Simulation summary

orthorhombic InZn₂PN₄ (space group Pmn2₁, No. 31)
functional: HSE
a: 6.378 angstrom
cell parameter along the b axis: 5.531 angstrom
unit cell dimension c: 5.223 angstrom

wakefieldite (VYO₄), H incorporated on the O sublattice, site fraction 1/24
functional: GGA-PBEsol
a: 7.105 angstrom
unit cell dimension c: 6.253 angstrom
mean dopant–nearest-neighbour distance: 1.719 angstrom
relative change in mean atomic volume: 0.007 %

orthorhombic Fe₂Zr₃Si₃ (space group Cmcm, No. 63)
functional: r²SCAN
a: 3.844 angstrom
cell parameter along the b axis: 10.01 angstrom
unit cell dimension c: 12.95 angstrom

BaTiO3 (space group P21/m), Y substituting for Ba, 1 in 6
functional: HSE
a: 5.668 angstrom
cell parameter along the b axis: 5.349 angstrom
unit cell dimension c: 6.637 angstrom
avg. dopant–NN distance (5 neighbors): 2.220 angstrom
relative change in mean atomic volume: -2.271 %

WMoSSe3 (space group P-6m2), Al substituting for Mo, 1 in 6
functional: r²SCAN+rVV10
a: 3.280 angstrom
unit cell dimension c: 25.95 angstrom
avg. dopant–NN distance (6 neighbors): 2.560 angstrom
relative change in mean atomic volume: 0.789 %

Pb3CdSSe3 (space group P1), Ga substituting for Cd, 1 in 4
functional: r²SCAN
remark: doubtful: the cells may differ in a second way, such as a distortion that only some of them made, so their differences needn't come from the stated change
a: 4.310 angstrom
cell parameter along the b axis: 7.281 angstrom
unit cell dimension c: 7.373 angstrom
relative change in mean atomic volume: 1.139 %

tetragonal NiCu₂AsS₄ (space group I4̄2m, No. 121), Mg incorporated on the Ni sublattice, site fraction 1/4
functional: GGA-PBEsol
a: 5.278 angstrom
unit cell dimension c: 10.29 angstrom
avg. dopant–NN distance (4 neighbors): 2.442 angstrom
relative change in mean atomic volume: 2.840 %

Mo4ReS5Se5 (space group P1)
functional: r²SCAN+D3(BJ)
a: 3.260 angstrom
cell parameter along the b axis: 6.584 angstrom
unit cell dimension c: 14.05 angstrom

tetragonal CuBa₂HgO₄ (space group P4/mmm, No. 123), Au incorporated on the Cu sublattice, site fraction 1/4
functional: r²SCAN
a: 3.946 angstrom
unit cell dimension c: 9.661 angstrom
avg. dopant–NN distance (4 neighbors): 2.040 angstrom
relative change in mean atomic volume: 3.099 %

orthorhombic Ga₇InP₂As₆ (space group Cmm2, No. 35)
functional: r²SCAN
a: 8.018 angstrom
cell parameter along the b axis: 8.019 angstrom
unit cell dimension c: 11.33 angstrom

rhombohedral CoPtO₂ (space group R3̄m, No. 166), Be incorporated on the Pt sublattice, site fraction 1/7
functional: r²SCAN
a: 2.812 angstrom
unit cell dimension c: 17.61 angstrom
avg. dopant–NN distance (2 neighbors): 1.802 angstrom
relative change in mean atomic volume: -1.703 %

rhombohedral Pt₃MnO₈ (space group R3̄m, No. 166)
functional: r²SCAN+rVV10
remark: not the ground state
a: 6.108 angstrom
unit cell dimension c: 12.78 angstrom
D_calc: 9.267 g/cm^3
mean nearest-neighbour (NN) spacing: 1.965 angstrom
mean interlayer distance: 4.260 angstrom

CsGaP (space group Immm)
functional: r²SCAN
a: 3.840 angstrom
cell parameter along the b axis: 9.672 angstrom
unit cell dimension c: 10.70 angstrom
D_calc: 3.903 g/cm^3
mean nearest-neighbour (NN) spacing: 2.755 angstrom
minimum interatomic distance: 2.301 angstrom

Zn2Si3O8 (space group C2/m), Cd substituting for Zn, 1 in 6
functional: HSE
a: 12.42 angstrom
cell parameter along the b axis: 2.758 angstrom
unit cell dimension c: 9.255 angstrom
avg. dopant–NN distance (4 neighbors): 2.082 angstrom
relative change in mean atomic volume: 1.665 %

tetragonal InAu₂Ni (space group P4/mmm, No. 123), Pt incorporated on the Au sublattice, site fraction 1/16
functional: r²SCAN
a: 4.038 angstrom
unit cell dimension c: 4.008 angstrom
avg. dopant–NN distance (12 neighbors): 2.826 angstrom
relative change in mean atomic volume: -0.581 %

trigonal Pt₄SnS₇Se₃ (space group P3m1, No. 156), Al incorporated on the Pt sublattice (site 3 of 4), site fraction 1/12
functional: r²SCAN+D3(BJ)
a: 3.614 angstrom
unit cell dimension c: 26.51 angstrom
avg. dopant–NN distance (6 neighbors): 2.429 angstrom
relative change in mean atomic volume: -0.474 %

rhombohedral Mo₃NbHf₂ (space group R3̄m, No. 166)
functional: r²SCAN
a: 5.350 angstrom
unit cell dimension c: 13.31 angstrom

BaSrMgIn (space group F-43m)
functional: r²SCAN
a: 8.407 angstrom

B2 RuTi, Be incorporated on the Ru sublattice, site fraction 1/16
functional: GGA-PBEsol
a: 3.042 angstrom
avg. dopant–NN distance (8 neighbors): 2.625 angstrom
relative change in mean atomic volume: -0.458 %

Mn2B (space group I4/mcm)
functional: r²SCAN
a: 5.022 angstrom
unit cell dimension c: 4.072 angstrom
experiment: a = 5.148, c = 4.208 Å (CuAl2 type, X-ray diffraction)

MoSi2-type AlCr₂, Ni incorporated on the Al sublattice, 11.1% Ni substitution
functional: r²SCAN
a: 2.926 angstrom
unit cell dimension c: 8.574 angstrom
avg. dopant–NN distance (14 neighbors): 2.692 angstrom
relative change in mean atomic volume: -0.932 %

orthorhombic InSb (space group Cmcm, No. 63), Ga incorporated on the In sublattice (site 1 of 2), 16.7% Ga substitution
functional: r²SCAN
a: 6.008 angstrom
cell parameter along the b axis: 6.121 angstrom
unit cell dimension c: 18.33 angstrom
avg. dopant–NN distance (8 neighbors): 3.223 angstrom
relative change in mean atomic volume: -2.243 %

monoclinic Ti₅HfN₄O₆ (space group Cm, No. 8), Zr incorporated on the Ti sublattice (site 2 of 5), site fraction 1/15
functional: HSE
a: 9.972 angstrom
cell parameter along the b axis: 3.865 angstrom
unit cell dimension c: 9.896 angstrom
avg. dopant–NN distance (6 neighbors): 2.113 angstrom
relative change in mean atomic volume: 1.278 %

h-WO₃ (space group P6/mmm, No. 191), Pt incorporated on the W sublattice, 16.7% Pt substitution
functional: r²SCAN
a: 7.381 angstrom
unit cell dimension c: 3.794 angstrom
avg. dopant–NN distance (6 neighbors): 1.915 angstrom
relative change in mean atomic volume: -0.177 %

monoclinic AuCuF₅ (space group C2/c, No. 15), Cl incorporated on the F sublattice (next to 1 Au), site fraction 1/20
functional: r²SCAN+D3(BJ)
a: 7.183 angstrom
cell parameter along the b axis: 8.053 angstrom
unit cell dimension c: 6.788 angstrom
mean dopant–nearest-neighbour distance: 2.253 angstrom
relative change in mean atomic volume: 3.886 %

cubic Al₂CoFe (space group Fm3̄m, No. 225)
functional: GGA-PBEsol
a: 5.660 angstrom
D_calc: 6.182 g/cm^3
mean nearest-neighbour (NN) spacing: 2.451 angstrom
minimum interatomic distance: 2.451 angstrom

tetragonal FeSc₂S₄ (space group I4₁/amd, No. 141), Co incorporated on the Fe sublattice, site fraction 1/4
functional: GGA-PBEsol
a: 7.294 angstrom
unit cell dimension c: 10.31 angstrom
avg. dopant–NN distance (4 neighbors): 2.256 angstrom
relative change in mean atomic volume: -0.515 %

tetragonal Au₂YBa (space group P4/mmm, No. 123), Cu incorporated on the Au sublattice, site fraction 1/16
functional: r²SCAN
a: 3.733 angstrom
unit cell dimension c: 7.717 angstrom
avg. dopant–NN distance (5 neighbors): 2.940 angstrom
relative change in mean atomic volume: -0.276 %

Sc4CuTe (space group P21/m), Se substituting for Te, 1 in 4
functional: r²SCAN
a: 5.713 angstrom
cell parameter along the b axis: 6.004 angstrom
unit cell dimension c: 8.003 angstrom
avg. dopant–NN distance (9 neighbors): 2.981 angstrom
relative change in mean atomic volume: -1.842 %

hexagonal In₃P₂As (space group P6₃mc, No. 186)
functional: r²SCAN
a: 4.214 angstrom
unit cell dimension c: 20.78 angstrom

trigonal AgCo (space group P3m1, No. 156)
functional: r²SCAN
a: 2.713 angstrom
unit cell dimension c: 8.881 angstrom

orthorhombic PdSe₂ (space group Pbca, No. 61), Lu incorporated on the Pd sublattice, site fraction 1/8
functional: GGA-PBEsol
a: 6.217 angstrom
cell parameter along the b axis: 6.216 angstrom
unit cell dimension c: 6.216 angstrom
avg. dopant–NN distance (6 neighbors): 2.767 angstrom
relative change in mean atomic volume: 3.793 %